## Ti6Ge2Ta (P-62m)
DFT-PBEsol results
elastic stiffness constant C33: 138.8 GPa
elastic stiffness constant C44: 78.33 GPa
Voigt-Reuss-Hill Poisson ratio ν_VRH: 0.316
polycrystalline longitudinal sound velocity: 5.411 km s⁻¹
polycrystalline transverse sound velocity: 2.807 km s⁻¹
elastic-constant Debye temperature TD: 367.3 K

## TiPd3Si5 (Imm2)
MACE-MPA-0 (machine-learned potential) results
remark: without LO-TO splitting
highest-frequency Γ mode without LO–TO splitting: 310 cm⁻¹

## POI₃ (Pmn2₁), +1% uniaxial strain along [001]
HSE06+D3 results
first-shell I bond distance (max.): 2.903 Å
mean strain normal to the load axis: -0.146 %

## intermetallic Pd₃Cu₂In₂ (R3̄m)
DFT-HSE06 results
theoretical energy band gap: 0.00 eV

## sodium copper manganese selenide (NaCuMnSe₂) (Cm)
SOGGA11 results
remark: doubtful: it includes the strain energy of another functional's geometry
E_form: -0.65 eV/atom

## potassium gold hafnium telluride (K₂Au₂HfTe₄) (C222)
LAK results
average volume per atom: 34.2 Å^3/atom

## cadmium copper arsenide (CdCuAs) (I4₁md)
DFT-HSE06 results
theoretical energy band gap: 0.00 eV

## hafnium vanadium fluoride (HfVF₆) (Fm3̄m)
PBEsol+DMFT results
maximum long-time d-shell magnetic moment in the paramagnetic phase: 2.956 μ_B
highest instantaneous on-site magnetic moment of the d electrons: 2.983 μ_B